Crystal, Symmetry, Theory, Result
MoNi, Cmcm, r²SCAN, dip position in the reflection spectrum 750 nm; reflectance at the local minimum of the reflection spectrum 62 %
C18H24N10O12Zn, P-1, r2SCAN+rVV10, mean Bader basin volume V_Bader of Zn 8.8 Å³; mean Bader basin volume V_Bader of C 8.7 Å³; mean Bader basin volume V_Bader of O 16.2 Å³; mean Bader basin volume V_Bader of N 12.9 Å³; mean Bader basin volume V_Bader of H 3.4 Å³
BiMgMnO6, P-1, r²SCAN, average volume per atom 11.2 Å^3/atom
Zr6NiTe2, P-62m, r²SCAN, interband part of Im ε(ω) at a photon energy of 3 eV 16; interband part of Im ε(ω) at a photon energy of 5 eV 9.4